When a complex of a Mn atom occupying a Ga lattice site and an As atom occupying a N lattice site (MnGa–AsN) in wurtzite gallium nitride (charge 0, spin 2, about C3v symmetry, nucleus: Ga with 4 N at 1.92 to 1.96 Å, 3.26 Å from the atom with the most spin, mean of 6 alike) is calculated with r2SCAN on HSE06 geometries, the ⁶⁹Ga quadrupolar coupling constant C$_{Q}$ is -8.25 MHz and the spin density integrated over the atom's Voronoi cell is 0.011 electrons.
When Li on Zn's site next to Mg on Zn's site in InGaZnO4 (P2/m) (Ga and Zn ordered in rows, charge +1, spin 1, about Cs symmetry, nucleus: Ga with 5 O at 1.87 to 2.12 Å, 1.92 Å from the atom with the most spin, mean of 2 alike) is calculated with HSE06, the ⁶⁹Ga quadrupolar coupling constant C$_{Q}$ is 12.9 MHz, the EFG asymmetry (V$_{xx}$ − V$_{yy}$)/V$_{zz}$ is 0.85, the spin density integrated over the atom's Voronoi cell is -0.011 electrons, the atomic s spin population ρ$_{s}$ (PAW sphere) is -0.005 electrons and the spin-up minus spin-down p occupation in the atom's PAW sphere is -0.010 electrons.
When Ca on Ga's site next to Cl on O's site in beta-Ga2O3 (C2/m) (charge +1, spin 1/2, on the O site with 3 Ga at a mean 1.91 Å and the Ga site with 6 O at a mean 2.00 Å, about C1 symmetry, nucleus: Ga with 4 O at 1.83 to 1.87 Å, 4.32 Å from the atom with the most spin) is calculated with HSE06, the ⁶⁹Ga quadrupolar coupling constant C$_{Q}$ is 15.6 MHz, the EFG asymmetry (V$_{xx}$ − V$_{yy}$)/V$_{zz}$ is 0.89, the spin density integrated over the atom's Voronoi cell is 0.001 electrons, the spin-up minus spin-down p occupation in the atom's PAW sphere is 0.001 electrons and the d contribution to the site's PAW-sphere spin magnetisation is 0.001 electrons.
We ran HSE06 on a complex of a Mg atom occupying an Al lattice site and a Ga atom occupying an Al lattice site (MgAl–GaAl) in θ-alumina (charge +1, spin 1, on the Al site with 4 O at a mean 1.77 Å and the Al site with 6 O at a mean 1.93 Å, about C1 symmetry, nucleus: Ga with 4 O at 1.81 to 1.85 Å, part of the defect, 4.24 Å from the atom with the most spin) and found that its ⁶⁹Ga quadrupolar coupling constant C$_{Q}$ is 17.6 MHz, its EFG asymmetry (V$_{xx}$ − V$_{yy}$)/V$_{zz}$ is 0.79 and its spin density integrated over the atom's Voronoi cell is 0.000 electrons.
When Ga on Hf's site next to Ga on Hf's site in HfZrO4 (Pc) (polar orthorhombic phase, Hf and Zr in alternate (001) planes, charge -1, spin 1/2, about C1 symmetry, nucleus: Ga with 4 O at 1.90 to 1.97 Å, part of the defect, 2.7 Å from the atom with the most spin) is calculated with r2SCAN on HSE06 geometries (remark: this charge is never the stable one), the ⁶⁹Ga quadrupolar coupling constant C$_{Q}$ is 23.0 MHz and the spin density integrated over the atom's Voronoi cell is -0.002 electrons.
When Ga on Zr's site next to Ga on Zr's site in monoclinic ZrO2 (P21/c) (charge -1, spin 1/2, about C1 symmetry, nucleus: Ga with 4 O at 1.91 to 1.94 Å, part of the defect, 2.61 Å from the atom with the most spin) is calculated with PBEsol on HSE06 geometries (remark: this charge is never the stable one), the ⁶⁹Ga quadrupolar coupling constant C$_{Q}$ is 31.7 MHz and the spin density integrated over the atom's Voronoi cell is -0.003 electrons.